Simulation summary

calcium lanthanum aluminum oxide (CaLaAlO4) [I4mm] by HSE => calculated bandgap 4.6 eV
CuAlSiTe4 [I-4], (100)-oriented surface by r2SCAN+rVV10 => surface energy 0.7 J/m²